{"compound": "Ca3In2As4", "space_group": "C2/m", "method": "r²SCAN", "heat of formation [eV atom⁻¹]": -0.98}
{"compound": "hexagonal Mo2ZnC", "space_group": "P-6m2, no. 187", "method": "r²SCAN", "heat of formation [eV atom⁻¹]": 0.04}
{"compound": "hexagonal HfNiAs", "space_group": "P63/mmc, no. 194", "method": "AM05", "heat of formation [eV atom⁻¹]": -0.84}
{"compound": "tetragonal YPdAuAg", "space_group": "I-4m2, no. 119", "method": "GAM", "remark": "doubtful: it includes the strain energy of another functional's geometry", "heat of formation [eV atom⁻¹]": -0.41}
{"compound": "tetragonal Sr4ZnAu", "space_group": "P4/mmm, no. 123", "method": "WC", "heat of formation [eV atom⁻¹]": -0.12}
{"compound": "tetragonal Sr4PBiO", "space_group": "I4mm, no. 107", "method": "r²SCAN", "heat of formation [eV atom⁻¹]": -1.75}
{"compound": "trigonal In2SnSTe2", "space_group": "P3m1, no. 156", "method": "GGA-PBEsol", "heat of formation [eV atom⁻¹]": -0.31}
{"compound": "trigonal BaSrCd2O2S2", "space_group": "P3m1, no. 156", "method": "GGA-PBEsol", "heat of formation [eV atom⁻¹]": -1.73}
{"compound": "hexagonal Ti4InC2P", "space_group": "P-6m2, no. 187", "method": "OFR2", "heat of formation [eV atom⁻¹]": -0.97}
{"compound": "rhombohedral Ti2GeO", "space_group": "R-3m, no. 166", "method": "r²SCAN", "heat of formation [eV atom⁻¹]": -1.45}
{"compound": "CuGeF6", "space_group": "P-1", "method": "HSE", "heat of formation [eV atom⁻¹]": -2.30}
{"compound": "hexagonal tantalum digermanide (TaGe2)", "space_group": "P6222, no. 180", "method": "rev-vdW-DF2", "heat of formation [eV atom⁻¹]": -0.15}
{"compound": "SrYRu2Ge2", "space_group": "P4mm", "method": "r²SCAN", "heat of formation [eV atom⁻¹]": -0.62}
{"compound": "wurtzite SiGe", "space_group": "P63mc", "method": "HSE", "remark": "doubtful: it includes the strain energy of another functional's geometry", "heat of formation [eV atom⁻¹]": 0.03}
{"compound": "rhombohedral RbMgP3O6", "space_group": "R3, no. 146", "method": "GGA-PBEsol", "heat of formation [eV atom⁻¹]": -1.97}
{"compound": "trigonal Fe3MoAl2", "space_group": "P3m1, no. 156", "method": "GGA-PBEsol", "heat of formation [eV atom⁻¹]": -0.14}